At the GGA-PBEsol level, Zr2Mo3WO16 (space group P1) shows a theoretical electronic band gap of 2.98 eV.